DFT results

| Formula | Functional | Maximum local spin moment [μB] |
|---|---|---|
| tetragonal MoO2 | DFT (PBEsol) | 1.675 |